Simulation summary

crystal; symmetry; functional; remark; formation energy [eV/atom]
hexagonal WTaRh₆; P-6m2; r2SCAN+SOC; -; -0.5
rhombohedral La₂FeSn; R3m; PET-OMat-S (machine-learned potential); not the ground state; -0.2